Simulation summary

a single S adatom on Al(111) by r2SCAN+rVV10 -> minimum adatom–Al distance at the TS of the lowest-barrier hop 2.28 angstrom, Δz from the clean surface's topmost atom, at the saddle point of the hop with the lowest activation energy 1.70 angstrom, adatom spin moment magnitude (Hirshfeld) at the lowest-barrier hopping saddle point 0.00 μB